Calculated properties

1. clean Cu(111) surface, Al atom (bonded to 3 H and N, and to 3 Cu of the surface) of intact adsorbed AlH3(NMe3), coverage = 1.14/nm2: r2SCAN+rVV10 (remark: at best metastable, as a reacted form is lower) d_min(Al–H) 1.59 angstrom, maximum Al–H bond length 1.78 angstrom, Al–N bond length 2.07 angstrom, shortest adsorbate–surface Al–Cu distance 2.46 angstrom, distance from Al to the farthest surface Cu atom bonded to it 2.74 angstrom, z coordinate relative to the highest non-hydrogen atom of the slab without adsorbate 2.1 angstrom